Calculated properties

| Crystal | System | Theory | Remark | Solute segregation energy, referenced to a substitutional site in bulk NiAl (negative values favour segregation) [eV] |
|---|---|---|---|---|
| substitutional Cl on the Al site at the Σ3 (112)[11̄0] symmetric tilt grain boundary of CsCl-type NiAl | substituting on the most compressed Al site, one solute atom per 0.80 nm² | DFT (r2SCAN) | not checked against measurements | -0.14 |